Calculated properties

Cu2CdSiSe4 (I-42m), temperature: 300 / r2SCAN / lattice thermal conductivity in its best direction at 300 K by the Boltzmann equation in r2SCAN 3.52 W/(m K) / mean lattice thermal conductivity with one isotope of each element at 300 K by the Boltzmann equation in r2SCAN 3.40 W/(m K) / share of the heat-carrying phonons' scattering that is by four-phonon collisions at 300 K by the Boltzmann equation in r2SCAN 17.2 % / free path beyond which half of the heat is carried at 300 K by the Boltzmann equation in r2SCAN 134.8 nm / lattice thermal conductivity along a at 300 K by the Boltzmann equation in r2SCAN 3.52 W/(m K) / lattice thermal conductivity along b at 300 K by the Boltzmann equation in r2SCAN 3.52 W/(m K)
MgInAlS4 (P3m1), temperature: 300 / r²SCAN+rVV10 / lattice thermal conductivity in its best direction at 300 K by the Boltzmann equation in r2SCAN 15.31 W/(m K) / mean lattice thermal conductivity with one isotope of each element at 300 K by the Boltzmann equation in r2SCAN 10.78 W/(m K) / share of the heat-carrying phonons' scattering that is by four-phonon collisions at 300 K by the Boltzmann equation in r2SCAN 9.3 % / free path beyond which half of the heat is carried at 300 K by the Boltzmann equation in r2SCAN 42.9 nm / lattice thermal conductivity along a at 300 K by the Boltzmann equation in r2SCAN 15.31 W/(m K) / lattice thermal conductivity along b at 300 K by the Boltzmann equation in r2SCAN 15.31 W/(m K)
MgTe (No. 216) / r²SCAN+rVV10 / lattice thermal conductivity in its best direction at 300 K by the Boltzmann equation in r2SCAN 15.29 W/(m K)
Zn₂SiO₄ phase II / r²SCAN+rVV10 / lattice thermal conductivity in its best direction at 300 K by the Boltzmann equation in r2SCAN 10.63 W/(m K)
CaAl₂O₄ (No. 11) / r2SCAN / lattice thermal conductivity in its best direction at 300 K by the Boltzmann equation in r2SCAN 21.61 W/(m K)
Ca₃CdS₄ (No. 215) / r2SCAN / lattice thermal conductivity in its best direction at 300 K by the Boltzmann equation in r2SCAN 5.50 W/(m K) / rise in the lattice thermal conductivity in r2SCAN at 300 K with one isotope of each element 1.2 %
CaGa₄O₇ (No. 15) / r2SCAN / lattice thermal conductivity in its best direction at 300 K by the Boltzmann equation in r2SCAN 9.57 W/(m K)
wurtzite GaP, temperature: 300, grain: 1 / r2SCAN / lattice thermal conductivity in its best direction at 300 K by the Boltzmann equation in r2SCAN 111.39 W/(m K) / mean lattice thermal conductivity with one isotope of each element at 300 K by the Boltzmann equation in r2SCAN 120.03 W/(m K) / share of the heat-carrying phonons' scattering that is by four-phonon collisions at 300 K by the Boltzmann equation in r2SCAN 18.9 % / free path beyond which half of the heat is carried at 300 K by the Boltzmann equation in r2SCAN 1080.8 nm / lattice thermal conductivity along a at 300 K by the Boltzmann equation in r2SCAN 111.39 W/(m K) / lattice thermal conductivity along b at 300 K by the Boltzmann equation in r2SCAN 111.39 W/(m K) [experimental value: GaP (zincblende, F-43m): thermal conductivity = 77 W/(m K) (298 K)]